Calculations on quaternary Heusler MnCoNiSn with PBE yield a ΔH<sub>f</sub> of -0.08 eV per atom. Calculations on V<sub>2</sub>CP MAX phase with PBE yield a magnetic moment per atom of 0.00 Bohr magnetons per atom.